DFT results

At the vdW-DF3-opt1 level, Ag3NbS2Se2 (Cmm2, orthorhombic) shows a formation energy of -0.43 eV per atom.
According to DFT-PBEsol, AgCuSi (P-6m2, hexagonal) has a formation energy of 0.13 eV per atom.